formula & symmetry & case & method & remark & result \\
\hline
gas-phase reaction WF6 + H2 → WHF5 + HF & - & - & PBE0-D3(BJ) & not checked against measurements & one-step activation enthalpy at 298 K relative to the separated reactants 174.9 kJ mol⁻¹; entropic term ΔS‡ of the one-step barrier at 298 K and 1 bar, measured from separated reactants -98 J/(mol K) \\
interstitial H near the Si(110)/SiO2 interface & - & 1.5 Å deep in the Si from interface 1, bonds to 2 Si at charge +1 vs. 1 Si at charge -1 & DFT-HSE06 & one site in one model; this method missed its lab check & isotropic HFCC (29Si) of the atom with the largest spin population, charge state 0 -275.5 MHz \\
otherwise H-covered Si(110) & - & band of the Si-H stretch of SiH bonded to three Si (one mode per cell) at the reacting site after the step Si2H6(g) → Si2H5* + H* (at two bonded surface atoms (bare Si and bare Si)), 1.3 nm² cell & r²SCAN+rVV10 & not checked against measurements; this method's intensities are noisy on Si and Ge, and weak ones by twofold or more; the product may have lower forms & infrared intensity I⊥ (per cell, field perpendicular to the surface plane) 4.5 km/mol \\
CO2 adsorbed on α-cristobalite SiO2(101) with 4.9 Si-CH3 per nm² & - & coverage 0.61 per nm², intact & r²SCAN+rVV10 & at best metastable, as a reacted form is lower in r2SCAN+rVV10 & E_def,surf 0.02 eV; ΔE_def of the adsorbate 0.00 eV; interaction energy between the deformed adsorbate and the deformed surface -0.27 eV; Ec^nl contribution to E_ads -0.15 eV; ΔZPE_ads 0.02 eV; highest harmonic vibrational frequency of the adsorbate 2406 1/cm \\
amorphous Ga2O3 (a-Ga2O3) & - & Ga atom (bonded to 5 O; 2.84 Å from the defect) at interstitial H (charge +1; as a hydroxyl; nearest metals Ga at 2.3 Å, Ga at 2.3 Å, Ga at 2.8 Å, Ga at 2.8 Å and Ga at 3.2 Å) & LAK on r²SCAN geometries & such values missed their lab check; a learned potential made the glass & gallium-71 quadrupolar coupling C_Q -12.0 MHz \\
amorphous InGaZnO4 of low density (5.24 g/cm³) & - & Zn atom (bonded to 4 O; 3.74 Å from the defect) at interstitial H (charge -1; as H on metal; nearest metals Ga at 1.5 Å, Ga at 2.8 Å, Zn at 3.0 Å, Ga at 3.1 Å and Zn at 3.7 Å) & DFT-r2SCAN & such values missed their lab check; a learned potential made the glass; usually not the lowest form at this charge & nuclear quadrupole coupling constant C_Q of ⁶⁷Zn -31.6 MHz; EFG tensor asymmetry 0.59 \\
α-titanium & P6_3/mmc & - & DFT-r2SCAN & not checked against measurements; the lattice has imaginary phonons at 295 K in one or more functionals & (ρ₀λ)_a, constant mean free path 12.9 ×10⁻¹⁶ Ω m²; ρλ along the c axis at constant λ 10.3 ×10⁻¹⁶ Ω m²; ρλ averaged over directions at constant λ 11.9 ×10⁻¹⁶ Ω m² \\
m-hafnium dioxide & - & sulfur on the oxygen site (S_O), on O bonded to 3 Hf at 2.08 Å on average, magnetization 0 μB per cell at charge +4 and 1 μB per cell at charge +3, not the lowest-energy form at charge +3 & DFT-HSE06 & it has rearranged away from the named sites; the same atoms are lower as another defect; one charge is never the lowest (negative U) & generalised configuration coordinate offset ΔQ between the +4 and +3 charge states 5.35 amu^½ Å; max. atomic displacement, +4/+3 0.58 Å \\